| formula | space group | system | theory | remark | result |
|---|---|---|---|---|---|
| Zn5Sn3P6Te2 | I-43m | - | hybrid DFT (HSE06) | - | calculated E_gap 1.35 eV |
| NaGd2Al3Si2O12 | I41/acd | - | DFT (r2SCAN) | - | compression modulus 174 GPa |
| Cu2SeI | R3m | - | rev-vdW-DF2 | - | atomic volume 23.8 Å3/atom |
| KIr(SO4)2 | C2/m | - | hybrid DFT (HSE06) | - | magnetization M 0.00 μB per atom |
| Li2NbF6 | P-31m | - | DFT (r2SCAN) | - | compression modulus 65 GPa |
| La2RuIr5 | P-3m1 | (0001) surface | r²SCAN+rVV10 | - | surface energy σ 1.85 J m⁻² |
| Ca5Y4Ge10 | Cmmm | - | DFT (r2SCAN) | - | magnetization M 0.00 μB per atom |
| HgP6ON10 | C2/m | - | DFT (r2SCAN) | - | ε_elec from r2SCAN 4.46 |
| Ag2Te2Se (20-1) surface | R-3m | - | DFT (r2SCAN) | on (20−1), nearest to Se and Te | r2SCAN activation energy for H2 dissociation from the gas phase 0.64 eV; r2SCAN TS energy for H2 dissociation relative to the gas-phase molecule and clean surface 0.64 eV |
| Cu2HgGeTe2Se2 | C2 | H_i center | r²SCAN+rVV10, against HSE06's band edges | - | defect formation energy of interstitial hydrogen in the +1 charge state for EF at the top of the valence band 1.29 eV |
| Ca8Ni15SiO24(O2)8 | Cm | - | r²SCAN+U | - | rigidity modulus 33 GPa; tensile modulus 88 GPa |
| HgGaS2Cl | Pnnm | - | r²SCAN+rVV10 | - | E_form -0.74 eV atom⁻¹ |
| MnFe6Co | R-3m | - | DFT (r2SCAN) | - | E_form -0.01 eV atom⁻¹ |
| LiY3SiS7 | P6_3 | - | DFT (r2SCAN) | - | ρ 3.64 g/cm³; E_coh per atom 5.19 eV atom⁻¹ |
| Mg2Ti3Se8 | P213 | (100) surface | r²SCAN+rVV10 | - | surface energy σ 0.36 J m⁻² |
| ZnBeF4 | P3121 | - | DFT (r2SCAN) | - | atomic volume 12.6 Å3/atom |